DFT-PBEsol gives KLiSe [Pnma] a bulk modulus B of 24 GPa.
MACE-MPA-0 (machine-learned potential) gives Ni3RhAl6 [Amm2] a bulk modulus B of 156 GPa.
MACE-MPA-0 (machine-learned potential) gives ordered Sr₀.₅Ca₀.₅Al₂O₄ [F4̄3m] a bulk modulus B of 158 GPa.
SevenNet-l3i5 (machine-learned potential) predicts that TiNbRu₄Al₂ [Pmm2] has a bulk modulus B of 196 GPa.
DFT (LDA) gives Ba2Zn2AsSbF2 [P4mm] a bulk modulus B of 60 GPa.
PET-MAD-S 1.6 (machine-learned potential) predicts that InGa3Sb4 [R3m] has a bulk modulus B of 46 GPa.
rev-vdW-DF2 gives TaSe₂H [R3m] a bulk modulus B of 51 GPa.
hybrid DFT (HSE06) predicts that ordered Ca₂MgTe₂.₅S₀.₅ [C2/m] has a bulk modulus B of 43 GPa.
DFT-PBEsol gives ordered Ga₀.₄Al₀.₆N [Imm2] a bulk modulus B of 197 GPa.
PET-OMat-S (machine-learned potential) gives Nb₂TaMo₂ [I4/mmm] a bulk modulus B of 204 GPa.
MACE-MPA-0 (machine-learned potential) gives CaRhGa [P4/nmm] a bulk modulus B of 53 GPa.
DFT (r2SCAN) predicts that Mg₂ZnIn₂Se₆ [P1] has a bulk modulus B of 36 GPa.
MACE-MPA-0 (machine-learned potential) predicts that Ru₂IrNi [Pmm2] has a bulk modulus B of 302 GPa.
DFT (LDA) gives MgZr₂Al [P4/mmm] a bulk modulus B of 87 GPa.
PET-OMat-S (machine-learned potential) predicts that Ta₈Ag [I4/mmm] has a bulk modulus B of 174 GPa.
DFT-PBEsol predicts that Sc₂Pd₄ZnGa [P4/mmm] has a bulk modulus B of 143 GPa.
SOGGA gives Sr₂H₃Br [P3̄m1] a bulk modulus B of 39 GPa.
DFT-PBEsol predicts that Ir₂CuGa [Fm3̄m] has a bulk modulus B of 259 GPa.
MACE-MPA-0 (machine-learned potential) predicts that Ta₂CuAl₃ [R3̄m] has a bulk modulus B of 179 GPa.
PET-OMAD-S (machine-learned potential) gives Mg2Cd2SeTe3 [Fmm2] a bulk modulus B of 39 GPa.
DFT-PBEsol predicts that HfZr₂SnO₈ [P4̄2m] has a bulk modulus B of 227 GPa.
PET-OMat-S (machine-learned potential) predicts that ScNi₄Sb [F4̄3m] has a bulk modulus B of 139 GPa.
PET-OMAD-S (machine-learned potential) predicts that Cu2PdZn4 [I4/mmm] has a bulk modulus B of 116 GPa.
PET-OMat-S (machine-learned potential) gives ordered KTaSe₀.₅S₁.₅ [P3m1] a bulk modulus B of 72 GPa.